Simulation summary

tetragonal MgAl2GeN4 (I-42m) was studied in DD-r²SCANH with spin-orbit coupling, where its theoretical bandgap energy equals 5.6 eV.
Within DFT-r2SCAN, tetragonal Mg4PdPt (I422) (remark: the crystal is unstable) is found to have a ΔE for loss of Mg(s) of 0.16 eV per Mg atom.
Within DFT-r2SCAN, the (112) surface of V2SiO5 (I41/amd) is found to have a γ_surf of 1.6 J/m^2.
Within r²SCAN+U, cubic SrMnO3 is found to have an enthalpy of formation of -2.5 eV atom⁻¹.
Within DFT-r2SCAN, tetragonal CdIn2SiAs4 (I-42m) is found to have a mean atomic volume of 26 Å³/atom.
Within r²SCAN+rVV10, monoclinic Na3YCl6 (P2_1/c) is found to have an enthalpy of formation of -2.4 eV atom⁻¹.
Within DFT-r2SCAN, tetragonal RbLiS (P4/nmm) is found to have an enthalpy of formation of -1.4 eV atom⁻¹.
Within DFT-HSE06, Ba3PbCl4F4 (P4mm) is found to have a theoretical bandgap energy of 6.2 eV.
trigonal CaMg2P2 (P-3m1) was studied in r²SCAN+rVV10, where its rigidity modulus equals 47 GPa and its modulus of elasticity equals 112 GPa.
cubic SiSe (Fm-3m) was studied in r²SCAN+rVV10, where its enthalpy of formation equals 0.1 eV atom⁻¹.
tetragonal ordered ZnTe0.2S0.8 (I-4m2) was studied in DFT-r2SCAN, where its theoretical bandgap energy equals 1.5 eV.
orthorhombic Cd3Te2S (Imm2) was studied in r²SCAN+rVV10, where its bulk modulus equals 48 GPa.
Within DFT-PBEsol, tetragonal Ti3Ir3Al2 (P4/mmm) is found to have a mean atomic volume of 15 Å³/atom.
Within r²SCAN+U, Li3Ni5O10 (P1) is found to have a mass per unit volume of 4.76 g/cm3 and an energy above the convex hull of competing phases of 39 meV atom⁻¹.
Within PBEsol+DMFT at 600 K, orthorhombic V3GaN (Cmcm) is found to have a magnetic-ion contribution to the states at the poorer edge of the DMFT gap (0 if there is no gap or a wide band sets it) of 0.00 %.
Mg4FeO5 (C2/m) was studied in r²SCAN+U, where its mean atomic volume equals 10 Å³/atom.